optB86b-vdW predicts that PbCaI₄ (Pmma) has a ΔHf of -1.1 eV atom⁻¹.
r²SCAN predicts that Sn₃IrRh₂ (Amm2) has a ΔHf of -0.4 eV atom⁻¹.
r2SCAN+rVV10 predicts that NbGaSr₂O₆ (I4/m) has a ΔHf of -3.0 eV atom⁻¹.
r2SCAN+D4 gives Mo₂Ti (I4/mmm) a ΔHf of -0.1 eV atom⁻¹.
r²SCAN predicts that In₂Ti₃Li (P2/m) has a ΔHf of -0.2 eV atom⁻¹.
r²SCAN gives Bi₂AuPd (P3̄m1) a ΔHf of -0.2 eV atom⁻¹.
PBE gives LiReIr4Zn2 (P-6m2) a ΔHf of -0.2 eV atom⁻¹.
r2SCAN+rVV10 predicts that Ga₂Br₃Cl (Cm) has a ΔHf of -0.9 eV atom⁻¹.